| Compound | Symmetry | System | Theory | Remark | Result |
|---|---|---|---|---|---|
| monoclinic HfO2 | P21/c | Sr on Hf's site next to Ti on Hf's site, charge -1, spin 1/2, about C1 symmetry, nucleus: Ti with 6 O at 1.84 to 2.17 Å, part of the defect, 2.85 Å from the atom with the most spin | HSE | this charge is never the stable one | spin density integrated over the atom's Voronoi cell -0.018 electrons; s-orbital spin population in the atom's PAW sphere -0.001 electrons; l = 1 component of the spin population in the atom's PAW sphere -0.001 electrons; Nd↑ − Nd↓ in the atom's PAW sphere -0.017 electrons |
| 4H-carborundum | - | C-Mg pair (C_Si–Mg_Si), 4H polytype, charge 0, spin 1, on the hexagonal site of Si and the quasi-cubic site of Si, about C1 symmetry, nucleus: Si with 4 C at 1.86 to 1.89 Å, 1.86 Å from the atom with the most spin | r²SCAN on HSE06 geometries | the ground state is unsure | spin density integrated over the atom's Voronoi cell 0.004 electrons |